Compound & Symmetry & System & Functional & Computed energy band gap [eV] \\
\hline
In2Si2O7 & C2/m & -1.6% uniaxial strain along [010] & GW (G₀W₀@r2SCAN) & 5.33 \\
ZnRh2Ru & P4/mmm & - & HSE06 hybrid DFT & 0.00 \\
Mg3Zn4S5Se2 & R3m & - & HSE06 hybrid DFT & 2.95 \\
Ag8SF6 & R-3 & - & LDA+U & 0.00 \\